First-principles data

compound & symmetry & case & theory & remark & result \\
\hline
ordered W₀.₅Mo₀.₅S₀.₅Se₁.₅ & Cm, No. 8 & - & DFT-LDA & doubtful & average electron effective mass 0.53 m_e \\
MnZnOTe & P3m1, No. 156 & (0001)-plane biaxial strain: +2% & DFT (PBE) & - & a-axis lattice constant 3.989 Å; c-axis length 6.143 Å; crystal density 5.176 g/cm³; mean NN distance 2.203 Å; d_min(Te–first shell) 2.580 Å; longest Te bond length in the first coordination shell 2.812 Å \\
PbGeO2 & P4/nmm & - & DFT-LDA & without LO-TO splitting & top zone-centre optical mode 517 cm^-1 \\
ordered Hf₀.₂₅Ti₀.₂₅Zr₀.₅O₂ & P-42m, No. 111 & under uniaxial strain of -2% in the [001] direction & optB88-vdW & - & total energy per atom referenced to zero strain 4.747 meV atom⁻¹; uniaxial normal stress (compression negative) -6.714 GPa \\